Task: estimate the transition-state theory on HSE06-D3(BJ)//r2SCAN+rVV10 result for the reaction GeCl4(g) → GeCl3* + Cl* (dissociative adsorption) at the two atoms of one dimer (bare Si and bare Si) on otherwise hydrogen-terminated Si(001) 2x1 surface (surface cell area 2.36 nm²) (remark: r2SCAN+rVV10 missed its lab check on barriers).
Answer: log10(rate/s⁻¹) per free site from the gas at 1 Torr, 400 °C 3.9, log10(rate/s⁻¹) per free site from the gas at 1 Torr, 600 °C 3.5, log10(rate/s⁻¹) per free site from the gas at 1 Torr, 800 °C 3.2, log10(rate/s⁻¹) per free site from the gas at 1 Torr, 1000 °C 3.1, log10 of the surface reaction rate constant in s⁻¹, starting from the adsorbed state, at 400 °C 10.9 and log10 of the surface reaction rate constant in s⁻¹, starting from the adsorbed state, at 600 °C 11.2

Q: What does transition-state theory on RPBE//r2SCAN+rVV10 give for the etch step (*O)3SiF + HBr(g) → (*O)2SiBrF + *OH (HBr breaking the Si-O back bond) on amorphous SiO2 with 4.1 OH per nm² (at the Si that starts bonded to F at 1.56, O at 1.61, O at 1.62 and O at 1.63 Å, whose 1.63 Å bond breaks, 1.45 nm² cell) (remark: r2SCAN+rVV10 missed its lab check on barriers; one patch of a glass that a learned potential made; one site of one small amorphous model; the surface is metastable, as it has a lower form)?
A: The log10(r/s⁻¹) for barrier crossing per vacant site from the gas at 1 Torr and 25 °C is -18.9, the log10(r/s⁻¹) for barrier crossing per vacant site from the gas at 1 Torr and 250 °C is -9.8 and the log10(r/s⁻¹) for barrier crossing per vacant site from the gas at 1 Torr and 600 °C is -4.8.